Simulation summary

La4CuZn (space group P4/mmm, #123), neutral point defect Cu_Zn, 24-atom supercell, elemental reference states; MACE-MPA-0 (machine-learned potential); defect formation energy: 0.4 eV
CoNi3Ge4 (space group Pm), neutral Co vacancy, 32-atom cell, from the pure elements; LDA (remark: doubtful: it includes the strain energy of another functional's geometry); defect formation energy: 1.3 eV
NbW2ReSe8 (space group Imm2), neutral Se vacancy (site 2 of 4), 24-atom cell, from the pure elements; HSE06+D3(BJ) (remark: doubtful: it includes the strain energy of another functional's geometry); defect formation energy: 3.7 eV
Ti4Ni2P3 (space group Amm2, #38), neutral point defect V_Ti (site 3 of 3), 36-atom supercell, elemental reference states; OFR2 (remark: doubtful: it includes the strain energy of another functional's geometry); defect formation energy: 2.7 eV
Na2AgPO4 (space group I-42m, #121), neutral point defect V_P, 32-atom supercell, elemental reference states; mBEEF (remark: doubtful: it includes the strain energy of another functional's geometry); defect formation energy: 13.1 eV
In4Ga2As3Sb3 (space group P1, #1), neutral point defect Ga_Sb (next to 1 Ga and 3 In), 36-atom supercell, elemental reference states; HSE06 (remark: doubtful: it includes the strain energy of another functional's geometry); defect formation energy: 1.6 eV
BaCaGa2Si2 (space group P63/mmc), neutral Ga-on-Si antisite, 36-atom cell, from the pure elements; PBEsol; defect formation energy: -0.1 eV
LaPtBi (space group P6_3mc, #186), neutral point defect V_La, 54-atom supercell, elemental reference states; MACE-MPA-0 (machine-learned potential); defect formation energy: 3.1 eV
VCo9Al2 (space group P4/mmm, #123), neutral point defect Al_V, 48-atom supercell, elemental reference states; r2SCAN (remark: doubtful); defect formation energy: -0.6 eV
CaH2CdO2Cl2 (space group P3m1, #156), neutral point defect Ca_Cd, 32-atom supercell, elemental reference states; r2SCAN; defect formation energy: -4.3 eV
Ag5Cu4 (space group P31m, #157), neutral point defect V_Ag (next to 6 Ag and 6 Cu), 27-atom simulation cell, Ag-rich chemical potentials; PBEsol (remark: doubtful); defect formation energy: 1.0 eV
WMo3S6Se2 (space group Imm2), neutral S vacancy (site 2 of 3), 24-atom cell, from the pure elements; rVV10; defect formation energy: 3.1 eV
Ta4CoAl (space group P4/mcc), neutral O interstitial, 24-atom cell, from the pure elements; r2SCAN; defect formation energy: -2.6 eV
Sc3Pd2Ni (space group P4/mmm, #123), neutral point defect O_i, 24-atom supercell, elemental reference states; PBEsol; defect formation energy: -3.1 eV
CsCaI3 (space group R-3c, #167), neutral point defect V_I, 30-atom supercell, elemental reference states; HSE06; defect formation energy: 3.7 eV
ordered In0.5Al0.5P (space group Aem2, #39), neutral point defect V_P (next to 2 Al and 2 In), 32-atom supercell, elemental reference states; PBEsol; defect formation energy: 3.1 eV
ordered Hf0.5Zr0.5Ge (space group R-3m, #166), neutral point defect Hf_Zr, 28-atom supercell, elemental reference states; r2SCAN; defect formation energy: 0.4 eV
YNiO3 (space group R-3c, #167), neutral point defect V_Y, 40-atom supercell, elemental reference states; SOGGA (remark: doubtful: it includes the strain energy of another functional's geometry); defect formation energy: 10.0 eV
Cs2HgI4 (space group P2_1, #4), neutral point defect Cs_i, 28-atom supercell, elemental reference states; LDA (remark: doubtful: it includes the strain energy of another functional's geometry); defect formation energy: -1.2 eV
La2MnIr3 (space group R-3m, #166), neutral point defect V_Ir, 24-atom supercell, elemental reference states; r2SCAN+rVV10; defect formation energy: 2.4 eV
TaV2Mn3 (space group P4/mmm, #123), neutral point defect Ta_V, 24-atom supercell, elemental reference states; r2SCAN+rVV10; defect formation energy: 0.2 eV
ordered PbS0.75Se0.25 (space group Fmm2, #42), neutral point defect Se_Pb (next to 4 S and 2 Se), 32-atom supercell, elemental reference states; r2SCAN; defect formation energy: 2.9 eV
AgCd2AlSe4 (space group I-42m, #121), neutral point defect Kr_i, 32-atom supercell, elemental reference states; r2SCAN; defect formation energy: 2.9 eV
W2Ru5Co (space group Amm2, #38), neutral point defect V_Co, 32-atom supercell, elemental reference states; PBEsol; defect formation energy: 2.8 eV